First-principles data

With DFT-r2SCAN, we obtain for FeCo2Ni (I-4m2) (under biaxial strain of +1.6% in the (001) plane) a net spin moment of 1.76 Bohr magnetons per atom.
With DFT-PBEsol, we obtain for CoIrNi2Si4 (Pmm2) a net spin moment of 0.03 Bohr magnetons per atom.
With DFT-HSE06, we obtain for Mn3N (P6322) (under biaxial strain of +0.8% in the (10-10) plane) a net spin moment of 2.50 Bohr magnetons per atom.
Calculations on V3Pd7 (C2/m) (FM ordering) with DFT (LDA) yield a net spin moment of 0.41 Bohr magnetons per atom.